Simulation summary

Compound  Symmetry  Case  Method  Result
Ti2V3MoN6  P3m1  at 15 GPa  DFT-PBE  a-axis lattice constant 2.901 Å; unit cell dimension c 14.54 Å; mass density 6.715 g/cm3; average distance from each atom to its closest neighbor 2.050 Å; shortest V nearest-neighbour distance 2.005 Å; longest V–neighbour distance in the first coordination sphere 2.074 Å
Y₂OTe₂  P-6m2, no. 187  [0001] axis strained uniaxially by +2%  DFT-r2SCAN  a-axis lattice constant 3.994 Å; unit cell dimension c 10.21 Å; mass density 5.284 g/cm3; average distance from each atom to its closest neighbor 2.740 Å; shortest Te nearest-neighbour distance 3.030 Å; longest Te–neighbour distance in the first coordination sphere 3.142 Å
Ti4Si3Ge  Fmmm  +2.4% uniaxial strain along [001]  DFT-r2SCAN  a-axis lattice constant 7.257 Å; b-axis length 7.521 Å; unit cell dimension c 8.799 Å; mass density 4.818 g/cm3; average distance from each atom to its closest neighbor 2.613 Å; shortest Ge nearest-neighbour distance 2.613 Å
WMo3Te8  Imm2  -  r²SCAN+rVV10  a-axis lattice constant 3.546 Å; b-axis length 28.42 Å; unit cell dimension c 6.143 Å; mass density 8.007 g/cm3; average distance from each atom to its closest neighbor 2.724 Å; shortest W nearest-neighbour distance 2.723 Å
TiNbN₂  C2/m, no. 12  [100] axis strained uniaxially by -0.8%  DFT (LDA)  a-axis lattice constant 15.52 Å; b-axis length 3.016 Å; unit cell dimension c 5.264 Å; mass density 7.227 g/cm3; average distance from each atom to its closest neighbor 2.109 Å; shortest Ti nearest-neighbour distance 2.070 Å
YScAlN₃  Amm2, no. 38  -  DFT-r2SCAN  a-axis lattice constant 4.522 Å; b-axis length 4.564 Å; unit cell dimension c 14.02 Å; mass density 4.658 g/cm3; average distance from each atom to its closest neighbor 2.126 Å; shortest Al nearest-neighbour distance 1.901 Å
LaMnAu₂  P4/mmm, no. 123  -  DFT-PBEsol  a-axis lattice constant 3.332 Å; unit cell dimension c 7.226 Å; mass density 12.17 g/cm3; average distance from each atom to its closest neighbor 2.871 Å; shortest Mn nearest-neighbour distance 2.760 Å; longest Mn–neighbour distance in the first coordination sphere 2.760 Å
Co2Au2In3Al3  Pm  -  DFT-PBE  a-axis lattice constant 5.371 Å; b-axis length 4.323 Å; unit cell dimension c 7.755 Å; mass density 8.644 g/cm3; average distance from each atom to its closest neighbor 2.558 Å; ∠(a, c) of the conventional cell 90.71 °